DFT results

Crystal & Symmetry & System & Functional & Remark & Result \\
\hline
orthorhombic Pt$_{2}$Ge$_{3}$ & Pnma & - & r2SCAN + spin-orbit coupling & The undoped crystal's own electrons and holes change the coefficient by 10 μV/K or more up to 10²¹ per cm³ at 300 K, up to 10²¹ at 600 K and up to 10²¹ at 900 K, and the second set's often at heavier doping and lower temperature too. Those values, of which some even have their sign reversed, hang on the overlap, and on giving electrons and holes the same relaxation time & n$_{i}$ at 300 K 5e+21 per cm³; n$_{i}$ at 600 K 5e+21 per cm³; n$_{i}$ at 900 K 5.1e+21 per cm³ \\
orthorhombic BaGa$_{2}$Te$_{4}$ & Cccm & electron carriers & r2SCAN + spin-orbit coupling & The undoped crystal's own electrons and holes change the coefficient by 10 μV/K or more up to 10¹⁸ per cm³ at 900 K, and the second set's often at heavier doping and lower temperature too. Those values hang on the gap, and on giving electrons and holes the same relaxation time. r2SCAN usually makes a gap too narrow. HSE06 gives these bands a gap of 0.95 eV & peak thermoelectric power factor per relaxation time at 300 K 2.1 ×10¹⁰ W/(m K² s); peak thermoelectric power factor per relaxation time at 600 K 5.6 ×10¹⁰ W/(m K² s); peak thermoelectric power factor per relaxation time at 900 K 10 ×10¹⁰ W/(m K² s) \\
monoclinic RbAuI$_{3}$ & C2/m & electron carriers & HSE06 + spin-orbit coupling & - & Seebeck coefficient α for a doping density of 1e+18/cm³ at 600 K -528 uV/K; Seebeck coefficient α for a doping density of 1e+19/cm³ at 600 K -331 uV/K; Seebeck coefficient α for a doping density of 1e+20/cm³ at 600 K -138 uV/K; Seebeck coefficient α for a doping density of 1e+21/cm³ at 600 K -38 uV/K \\
monoclinic AgPSe$_{3}$ & C2/m & - & HSE06 & - & electronic contribution to the dielectric constant 8.72; refractive index (RI) 2.95; birefringence magnitude 0.435; sub-bandgap reflectance 0.244; electronic polarisability 20.2 Å³ per formula unit \\